First-principles data

The (110) surface of zinc-blende InP (space group F-43m) (4.2 Å film) was studied in DFT (LDA), where its ionisation energy equals 5.54 eV. In the lab, the (110) surface of InP (F-43m) shows an ionisation energy of 5.69 eV (zincblende, (110) face, 300 K, photoemission).
Within PBE0@PBE, a sheet of CdZnCl$_4$ (space group P2/m) (2 layers) is found to have an ionisation energy of 9.21 eV.
Within DFT (r2SCAN), the (110) surface of SiO2 (space group C2221) (13.2 Å film) is found to have an ionisation energy of 6.58 eV. Experimentally, SiO2 (amorphous) has an ionisation energy of 9.4 eV.
A sheet of GeBi$_2$SeTe$_3$ (space group R3m) (1 layer) was studied in LAK (remark: doubtful), where its ionisation energy equals 4.60 eV.
A (100) film of ThAgPO (about 8 Å thick (on the ordered crystal's own axes), with Hf for the outermost Th) was studied in r2SCAN+SOC, where its ionisation energy equals 4.06 eV.
Within DFT-PBE, the SnSi$_5$ (11-20) surface (space group P3m1) (6.0 Å film, hydrogen-capped) is found to have an ionisation energy of 4.86 eV.
Within PBE+D3(BJ), the (11-20) surface of Cd2SSe (space group P3m1) (6.4 Å film) is found to have an ionisation energy of 5.94 eV.
Within DFT-PBEsol, a sheet of BiSbSeTe2 is found to have an ionisation energy of 5.23 eV.
A sheet of PbSe was studied in DFT-PBEsol, where its ionisation energy equals 4.42 eV.
A sheet of Ga2TeSe (space group R3m) (4 layers) was studied in PBEsol+D3 (remark: doubtful), where its ionisation energy equals 4.22 eV.
the Ga$_3$Al$_2$P$_5$ (11-20) surface (space group R3m) (7.8 Å film) was studied in hybrid DFT (HSE06), where its ionisation energy equals 6.00 eV.
Within DFT (r2SCAN), a sheet of WPBr (remark: doubtful) is found to have an ionisation energy of 3.25 eV.
Within HSE06@PBE, the GaAlP$_2$ (100) surface (space group Pmn2$_1$) (5.8 Å film) is found to have an ionisation energy of 6.16 eV.
Within rev-vdW-DF2, a sheet of MgPb$_3$O$_4$ (space group I4mm) (1 layer) (remark: doubtful) is found to have an ionisation energy of 4.65 eV.
Within DFT (r2SCAN), the phenacite-type Ge$_3$N$_4$ (0001) surface (6.2 Å film) is found to have an ionisation energy of 6.45 eV.
Within hybrid DFT (HSE06), the (010) surface of Mg3Zn2O5 (space group Immm) (8.6 Å film) is found to have an ionisation energy of 6.08 eV.
the hexagonal-diamond Ge (11-20) surface (space group P6$_3$/mmc) (16.2 Å film, hydrogen-capped) was studied in DFT-PBE, where its ionisation energy equals 4.26 eV.
the Cs$_3$BrI$_2$ (100) surface (space group Cmmm) (12.6 Å film) was studied in PW91, where its ionisation energy equals 4.78 eV.
Within DFT (LDA), the zinc-blende AlP (110) surface (space group F-43m) (5.8 Å film) is found to have an ionisation energy of 5.74 eV.
Within WC, the (11-20) surface of In4GaAs5 (space group R3m) (4.2 Å film) is found to have an ionisation energy of 5.14 eV.
Within DFT-PBEsol, the (11-20) surface of MgZnO2 (space group R3m) (4.9 Å film) is found to have an ionisation energy of 5.50 eV.
A sheet of 1T-HfS$_2$ (1 layer) was studied in r2SCAN+D3(BJ), where its ionisation energy equals 6.70 eV.
the In$_2$GaAl$_2$Sb$_5$ (100) surface (space group Imm2) (9.1 Å film) was studied in DFT (LDA), where its ionisation energy equals 4.88 eV.
The (010) surface of Cd4SSeTe2 (space group Cm) (4.4 Å film) was studied in DFT-PBE, where its ionisation energy equals 5.59 eV.
the InGaN$_2$ (100) surface (space group Pmn2$_1$) (10.2 Å film) was studied in SCAN, where its ionisation energy equals 5.71 eV.
the TiO$_2$ (010) surface (space group Pnma) (3.8 Å film) was studied in DFT (LDA), where its ionisation energy equals 8.13 eV. Experimentally, TiO2 (phase not stated) has an ionisation energy of 7.3 eV.
Within DFT-PBE, the (110) surface of Rb4HCl3 (space group P4/mmm) (12.9 Å film) is found to have an ionisation energy of 3.95 eV.
A sheet of LiOH (space group P4/nmm) (3 layers) was studied in DFT (LDA), where its ionisation energy equals 5.04 eV.
Within DFT-PBE, a (001) film of CaMoO$_4$ (about 8 Å thick, with S for the outermost O) is found to have an ionisation energy of 6.48 eV.
Within DFT-PBEsol, the wurtzite MgSe (10-10) surface (14.6 Å film) is found to have an ionisation energy of 6.24 eV.
The (11-20) surface of Ga2AlAsSb2 (space group P3m1) (6.4 Å film) was studied in DFT (r2SCAN), where its ionisation energy equals 5.09 eV.
A sheet of Sn$_6$MgZnO$_8$ was studied in DFT (r2SCAN) (remark: doubtful), where its ionisation energy equals 5.10 eV.